Mn₆Co₅Pt (Immm) | GGA-PBEsol | net magnetic moment μ 2.08 μB/atom
alpha-gadolinium sesquisulfide, (001) face, 7.5 Å thin film | GGA-PBEsol | net magnetic moment μ 2.80 μB/atom
MnPt₂Cu₆ (C2/m) | HSE06 hybrid DFT (remark: not the ground state) | net magnetic moment μ 0.50 μB/atom
EuNiSi₂ (Cmcm) | PBEsol+U+SOC (remark: not the ground state) | net magnetic moment μ 1.74 μB/atom
ErOs₂Si₂ (I4/mmm) | SCAN+rVV10 | net magnetic moment μ 0.63 μB/atom
Mn2Rh6B (Fm-3m) | r2SCAN meta-GGA | net magnetic moment μ 0.93 μB/atom
URh₂Ge₂ (P4/nmm), (100) face, 4.1 Å thin film | HSE06 hybrid DFT (remark: not the ground state) | net magnetic moment μ 0.44 μB/atom
Fe₂Pt₂PdNi (Cm), (010) face, 5.7 Å thin film | r2SCAN meta-GGA | net magnetic moment μ 1.46 μB/atom
ScMnNi₃Cu₃ (R3) | GGA-PBEsol | net magnetic moment μ 0.49 μB/atom
MgHg₂MnTe₄ (P4̄m2) | GGA-PBEsol | net magnetic moment μ 0.62 μB/atom
UPd2Ge2 (I4/mmm) | DFT-LDA (remark: not the ground state) | net magnetic moment μ 0.42 μB/atom
neptunium dodecaboride (NpB₁₂) (Fm3̄m) | HSE06 hybrid DFT | net magnetic moment μ 0.24 μB/atom
CsScMnBr6 (P312), (11-20) surface, 6.8 Å film | GGA-PBEsol | net magnetic moment μ 0.56 μB/atom
Ti₃Zn₂O, (001) surface slab, ≈8-Å-thick layer with the outermost Ti substituted by Cr, indices in the ordered crystal's lattice basis | r2SCAN meta-GGA | net magnetic moment μ 0.39 μB/atom
TaFeRhZn (F4̄3m), (110) face, 6.4 Å thin film | r2SCAN meta-GGA | net magnetic moment μ 0.42 μB/atom
MnIr₃ (Pm3̄m) | DFT-LDA | net magnetic moment μ 0.44 μB/atom
ZrNb2MoS8 (Pmm2) | HSE06+D3(BJ) | net magnetic moment μ 0.06 μB/atom
YFeIrSi2 (I-4m2), (100) surface, 4.0 Å film | GGA-PBEsol | net magnetic moment μ 0.43 μB/atom
MnAl3 (P42/mnm) | r2SCAN+rVV10 | net magnetic moment μ 0.25 μB/atom
Ru₂Co₂CuAl₅ (P4/mmm), (101) face, 11.6 Å thin film | r2SCAN meta-GGA | net magnetic moment μ 0.18 μB/atom
W2MoCrN4 (P-62m) | HSE06 hybrid DFT (remark: doubtful) | net magnetic moment μ 0.23 μB/atom
Co₃Ga₂ (P4/mmm), (110) face, 7.9 Å thin film | r2SCAN meta-GGA | net magnetic moment μ 0.72 μB/atom
La₂FeSnO₆ (R3̄), (112̄0) face, 11.6 Å thin film | HSE06 hybrid DFT (remark: not the ground state) | net magnetic moment μ 0.30 μB/atom
europium orthovanadate (EuVO₄), (001) surface slab, thickness ~11 Å, S replacing the outermost O atoms | HSE06 hybrid DFT (remark: doubtful: the k-mesh, or the interpolation on it, may be too coarse) | net magnetic moment μ 1.14 μB/atom